Computed values

N solute at the Σ9 (114)[1-10] STGB in bcc W, solute in interstitial positions, 1.17 per nm² of boundary area by LAK + Landauer transport (remark: the same calculation in r2SCAN missed its lab check on pure metals' clean boundaries; may not be converged) → segregation-induced change in GB specific resistance -0.010 fΩ m², RA 1.54 fΩ m², ⟨R⟩, average electron reflection probability 54.1 %, Landauer conductance per unit area 0.3520 ×10¹⁵ S/m²